Within PET-OMAD-S (machine-learned potential), Rh2In2Sn [P-3m1] is found to have a min. optical phonon freq. at Γ (imag. as negative) of 109.2 cm-1.

Within PET-OMat-S (machine-learned potential), La3Si4Sn2 [C2/m] is found to have a min. optical phonon freq. at Γ (imag. as negative) of 51.48 cm-1.

Al1 Ge1 In2 La6 [F222] was studied in SevenNet-0 (machine-learned potential), where its min. optical phonon freq. at Γ (imag. as negative) equals -31.94 cm-1.

C6H22Br4N2Sn [P-1] (at 1 GPa) was studied in rVV10, where its min. optical phonon freq. at Γ (imag. as negative) equals 38.58 cm-1.